DFT results

* Nb<sub>3</sub>B<sub>4</sub> (No. 12), Cd replacing Nb (7-fold site), site fraction 1/15: r²SCAN ΔE<sub>sub</sub> 3.92 eV
* Ge<sub>6</sub>Si<sub>5</sub>C (No. 6), Bi replacing Ge (site 2 of 6), site fraction 1/12: r²SCAN ΔE<sub>sub</sub> 1.72 eV
* Mg2ScNi9 (R-3m), Ca substituting for Mg, 1 in 6: PBEsol ΔE<sub>sub</sub> 0.21 eV
* titanite-type CaGe2O5 (C2/c), Se substituting for Ge (6-fold site), 1 in 8: PBEsol+D3 (remark: doubtful: it includes the strain energy of another functional's geometry) ΔE<sub>sub</sub> 4.38 eV
* W<sub>4</sub>Nb<sub>5</sub> (No. 139), Zr replacing Nb (8-fold site), site fraction 1/15: PBEsol ΔE<sub>sub</sub> 0.50 eV
* HfSSe (No. 1), As replacing Se (site 1 of 5), site fraction 1/10: HSE06+D3(BJ) (remark: doubtful: it includes the strain energy of another functional's geometry) ΔE<sub>sub</sub> 2.56 eV
* CdAs<sub>2</sub> (No. 98), Bi replacing As, site fraction 1/16: PBEsol ΔE<sub>sub</sub> 0.39 eV
* PtSnS<sub>3</sub>Se (No. 8), P replacing Se (next to 3 Sn), site fraction 1/6: r2SCAN+D3(BJ) ΔE<sub>sub</sub> 2.05 eV